| formula | space group | case | functional | remark | ground-state Bader charge of Al [e] | defect-induced change in the Bader charge on aluminum [e] |
|---|---|---|---|---|---|---|
| alpha-Al₂O₃ | R3̄c | missing O atom neighboring a missing O atom, charge 0, atom: Al with 4 O at 1.87 to 2.06 Å, 1.7 Å from the defect | r2SCAN | the vacancy's electrons may be shared out unevenly | 1.58 | -0.93 |